Simulation summary

Q: What does DFT-PBE give for ordered W₀.₅Mo₀.₅Co₃ (P-6m2)?
A: The magnetic moment is 0.2 μB/atom.

Task: estimate the SevenNet-0 (machine-learned potential) result for SnAl₅ (C2/m) (remark: doubtful: it relaxed to a cell whose proportions differ from the given one's by over 8%).
Answer: incompressibility 52 GPa